Simulation summary

formula, space group, case, method, computed band gap [eV], measured
KY(TeO3)2, Pnma, on the r2SCAN structure, HSE06, 4.23, -
cubic SiB6, -, -, MS2, 0.00, SiB6 (Pnnm): band gap = 0.5 eV (approximate)